Simulation summary

When a vacancy–hydrogen defect pair (Va_O–H_i) in α-quartz SiO2 (#154) (net spin moment: 0 μB for charge +1, 1 μB for charge 0) is calculated with DFT-r2SCAN (remark: one charge is never the lowest (negative U); one vibration describes it poorly; such barriers missed their lab check, and real ones can be far lower), the classical thermal barrier for hole capture from the 1D configuration-coordinate model, starting charge state 0 is 0.76 eV. When the reaction Co(acac)3(g) + 4 SiH3Cl(g) → CoSi2(s) + 3 CH3CCH(g) + 2 SiCl2(g) + 6 CO(g) + 21/2 H2(g) (acac: acetylacetonate) is calculated with RPBE//rev-vdW-DF2 (remark: this method missed its lab check, putting depositions too far uphill), the reaction energy (electronic) is 13.38 eV, the reaction free energy ΔG(T = 200 °C, p_i = 1 bar for each gas) is 0.11 eV, the reaction free energy ΔG(T = 300 °C, p_i = 1 bar for each gas) is -2.25 eV and the reaction free energy ΔG(T = 400 °C, p_i = 1 bar for each gas) is -4.61 eV. When the product complex of the gas-phase ligand exchange ReCl5 + SiH(CH3)3 → ReHCl4 + SiCl(CH3)3 (triplet) is calculated with ωB97X-D3(BJ) (ωB97X-V for some structures), the entropy with respect to the infinitely separated reactants (298 K, 1 bar) is -144.6 J/(mol K). When the product complex for the gas-phase ligand-exchange reaction SiHF3 + AlH3 → SiH2F2 + AlH2F (spin-zero state) is calculated with ωB97X-D3(BJ), the entropy with respect to the infinitely separated reactants (298 K, 1 bar) is -133.1 J/(mol K), the bond length d_F–Al of the additional bond between the two reacting species is 1.98 Å, the MBO(F–Al) for the additional bond between reactants 1 and 2 is 0.36 and the total Hirshfeld charge of the reactant 1 fragment is -0.09 e. We ran CCSD(T)//ωB97X-D3(BJ) on the gas-phase dissociative electron attachment e⁻ + Nb(OEt)2 → Nb(OEt) + OEt⁻ (remark: not checked against measurements) and found that its 0 K thermochemical threshold energy is 3.73 eV. When a niobium–vacancy defect pair (Nb_Hf–Va_O) in monoclinic HfO2 (charge 0, spin 1/2, on the O site with 4 Hf at a mean 2.20 Å, about C1 symmetry, nucleus: Hf with 7 O at 2.04 to 2.24 Å, 3.56 Å from the atom with the most spin) is calculated with DFT-HSE06 (remark: hardly checked against measurements for such a metal; the isotropic part lacks core polarization), the isotropic hyperfine coupling constant of ¹⁷⁷Hf is 9.19 MHz and the ¹⁷⁷Hf anisotropic hyperfine parameter b (A∥ = a + 2b) is 0.38 MHz. We ran HSE06 on r²SCAN geometries on a Ga atom (bonded to 4 O; 2.64 Å from the defect) at an O vacancy holding two H (charge +2; as one H on metal and a hydroxyl; the missing O was bonded to 2 In and 2 Ga; nearest metals Ga at 1.7 Å, In at 2.3 Å, In at 2.4 Å, Ga at 2.6 Å and In at 3.5 Å) in amorphous InGaZnO_x (In/Ga/Zn molar ratio 3/2/1) (remark: such values missed their lab check; a learned potential made the glass) and found that its ⁷¹Ga C_Q is -40.2 MHz. When the 96 O atoms in amorphous gallium zinc oxide with an atomic Ga:Zn ratio of 2:1 (pristine structure from quench run 7) is calculated with DFT-r2SCAN (remark: not checked against measurements; a learned potential made the glass), the mean initial-state O 1s BE shift of the 3 atoms with 2 Ga nearest neighbors (vs. the overall O mean) is -0.43 eV, the initial-state ΔBE(O 1s), avg. of the 43 atoms bonded to 2 Ga + 1 Zn vs. avg. of all O is -0.06 eV, the initial-state ΔBE(O 1s), avg. of the 6 atoms bonded to 2 Ga + 2 Zn vs. avg. of all O is 0.38 eV, the mean initial-state O 1s BE shift of the 25 atoms with 3 Ga nearest neighbors (vs. the overall O mean) is 0.36 eV, the initial-state ΔBE(O 1s), avg. of the 13 atoms bonded to 1 Ga + 2 Zn vs. avg. of all O is -0.60 eV and the initial-state ΔBE(O 1s), avg. of the 3 atoms bonded to 1 Ga + 3 Zn vs. avg. of all O is -0.14 eV.